Computed values

Te₂S (P2₁) | r2SCAN+rVV10 | magnetization M 0.00 μB per atom
Sc₂MgTe₄ (Fd3̄m) | r2SCAN+rVV10 | magnetization M 0.00 μB per atom
BeSb₂ (C2/c) | r2SCAN+rVV10 | magnetization M 0.00 μB per atom
Ru₄Co₃AgO₁₂ (Im3̄) | r2SCAN | magnetization M 0.00 μB per atom
Zn₂PdRh (Fm3̄m) | r2SCAN | magnetization M 0.00 μB per atom
Pt₅Ir₂Mn₄Mg (P4/mmm) | r2SCAN | magnetization M 0.00 μB per atom
Li₄O₃ (P6₃mc) | r2SCAN | magnetization M 0.00 μB per atom
InCuCs₂Cl₆ (Fm3̄m) | HSE06 | magnetization M 0.00 μB per atom
Ta3Pt4C (P-1) | r2SCAN | magnetization M 0.00 μB per atom
W₃Bi₁₇O₃₃ (P1) | r2SCAN+U (remark: the magnetic order is undecided) | magnetization M 0.02 μB per atom
HfGaScO₅ (I4/mmm) | r2SCAN | magnetization M 0.00 μB per atom
Cd2Sc2O5 (Pbam) | r2SCAN | magnetization M 0.00 μB per atom